Calculated properties

Crystal, Symmetry, System, Functional, Remark, Result
PtBaTeO₆, "P312, No. 149", -, HISS, -, calculated energy gap 5.01 eV
Ni₂PtIrZr₄Ge₈, "Cm, No. 8", -, LDA, -, calculated energy gap 0.00 eV
Fe₃Ta₂La, "P4/mmm, No. 123", "(110) surface, 4.3 Å slab", HISS, -, WF 3.37 eV
AlInZnTe₄, "I4̄, No. 82", "Pb on the Al site, 1/5 substitution", LDA, -, total magnetic moment per cell 0.988 μB; maximum local spin moment 0.205 μB
Cu₆Ba₂P₃, "P6̄2m, No. 189", "(101̄0) surface, 20.0 Å slab", HSE06, doubtful: it includes the strain energy of another functional's geometry, γ_surf 0.59 J/m²
RuY₂F₂, "I4/mmm, No. 139", "(100) surface, 3.5 Å slab", PBEsol, -, mean nearest-neighbour distance 2.328 angstrom; z_max − z_min of the slab's atomic positions 2.229 angstrom; shortest interatomic contact 2.255 angstrom
Ag₂CaGeS₄, "I222, No. 23", -, HSE06, -, mean atomic volume 22.4 Å^3/atom
RuMoNb₆, "I4/mmm, No. 139", "Ir on the Ru site, 1/4 substitution", r²SCAN, -, electronic DOS in a window of about ±0.4 eV centered on the Fermi energy 0.673 states/eV per atom
kagome-staircase V₂Ni₃O₈, -, "Cu on the Ni site (site 2 of 2), 1/6 substitution", r²SCAN, -, a 5.858 angstrom; unit-cell parameter b 11.33 angstrom; length of lattice vector c 8.288 angstrom; mean dopant–neighbour distance over the 6 closest atoms 2.068 angstrom; relative change in volume per atom 0.444 %
PbMg₄P₂As₂, "P4/mmm, No. 123", "neutral Pb interstitial, supercell size: 36 atoms", LDA, -, electronic DOS in a window of about ±0.4 eV centered on the Fermi energy 0.413 states/eV per atom
BiMnNa, "P4/nmm, No. 129", "As on the Bi site, 1/8 substitution", AM05+U, -, total magnetic moment per cell 0.000 μB; maximum local spin moment 4.331 μB
InTe, "Fm3̄m, No. 225", "neutral missing Te atom, supercell size: 32 atoms", r²SCAN, -, electronic DOS in a window of about ±0.4 eV centered on the Fermi energy 0.377 states/eV per atom
Ni3InN, Pm-3m, "P substituting for N, 14.3% P", PBEsol, -, electronic DOS in a window of about ±0.4 eV centered on the Fermi energy 0.467 states/eV per atom
RhWNb₆, "I4/mmm, No. 139", -, r²SCAN, -, a 4.586 angstrom; length of lattice vector c 13.06 angstrom
Cs2AgNbS4, Fddd, "(010) surface, 10.6 Å film", HISS+SOC, -, conduction band minimum below the vacuum level 2.79 eV
CdPb₂S₃, "P3̄m1, No. 164", "Br on the S site (next to 3 Cd and 3 Pb), 1/27 substitution", r²SCAN, -, substitutional energy 0.37 eV
CuMn₂Ge, "P4/mmm, No. 123", "neutral Mn on the Ge site, 32-atom supercell, referenced to the pure elements", PBEsol, doubtful, energy of formation 0.87 eV
GaCrNbC, "P6₃mc, No. 186", -, r²SCAN, -, minimum optical phonon frequency ω_min at the Γ point (imaginary modes negative) 92.06 1/cm
Ag₃Au₂Mg₂, "C2/m, No. 12", "(100) surface, 4.4 Å slab", PET-OMAD-S (machine-learned potential), -, γ_surf 1.19 J/m²
AlAu, "P4/nmm, No. 129", "(001) surface, 5.3 Å slab", TASK, -, WF 4.15 eV
Cu₅Mg, "C2/m, No. 12", "(110) surface, 10.0 Å slab", HSE06, -, WF 4.30 eV
Ru₃Cr, "P6̄m2, No. 187", "Mo on the Cr site, 1/9 substitution", PBEsol, -, electronic DOS in a window of about ±0.4 eV centered on the Fermi energy 1.023 states/eV per atom
α-WB, -, "(100) surface, 4.7 Å slab", PET-MAD-S 1.6 (machine-learned potential), -, γ_surf 3.79 J/m²
InHg₂Se, "C2/m, No. 12", -, PBEsol, -, a 16.09 angstrom; unit-cell parameter b 4.052 angstrom; length of lattice vector c 6.931 angstrom; density ρ 9.031 g/cc; mean nearest-neighbour distance 2.837 angstrom; β (conventional cell) 104.4 °
MnTiSr₂Se₆, "P3̄m1, No. 164", -, HSE06, -, electronic DOS in a window of about ±0.4 eV centered on the Fermi energy 0.234 states/eV per atom; spin polarisation near the Fermi level 46.57 %; maximum local spin moment 3.570 μB
V3Ni4Si4, Immm, -, SCAN+rVV10, -, electronic DOS in a window of about ±0.4 eV centered on the Fermi energy 0.766 states/eV per atom
AuPd₂RhBa₆, "R3, No. 146", "neutral Pd interstitial, 30-atom supercell, referenced to the pure elements", r2SCAN+SOC, doubtful: it includes the strain energy of another functional's geometry, energy of formation -0.79 eV
Cd₄MgS₃Te₂, "I4̄m2, No. 119", -, r2SCAN+D3(BJ)-ATM, doubtful, hole effective mass (harmonic mean over directions) 0.394 mₑ
Al₂Cu₈AgPt, "P1, No. 1", "Li on the Ag site, 1/4 substitution", PBEsol, -, electronic DOS in a window of about ±0.4 eV centered on the Fermi energy 0.278 states/eV per atom
AlNaSe₂, "C2/c, No. 15", "(010) surface, 8.8 Å slab", PBEsol, -, calculated Eg (direct) 2.777 eV
InSc₃Y₂N₆, "C2, No. 5", "neutral missing Sc atom (site 2 of 3), supercell size: 36 atoms", mBEEF, "doubtful: the moment doesn't fit the electron count, so bands are partly filled on this k-mesh", total magnetic moment per cell 2.777 μB; maximum local spin moment 0.369 μB
KSO₄, "P1̄, No. 2", "P on the O site (site 4 of 4), 1/16 substitution", LDA, -, total magnetic moment per cell 1 μB; maximum local spin moment 0.337 μB